Simulation summary

When the gas-phase reaction Si(CH3)3(OCH(CH2N(CH3)2)(CH3)) → CH3N(CH3)CH2CHCH2 + Si(CH3)3(OH) is calculated with optB88-vdW//PBE0-D3(BJ) (remark: not checked against measurements), the ΔrH(298 K) is 65.0 kJ/mol. We ran ωB97M(2)//PBE0-D3(BJ) on the gas-phase reaction BHBr2 → BHBr + Br (remark: not checked against measurements) and found that its ΔrH(298 K) is 432.1 kJ/mol.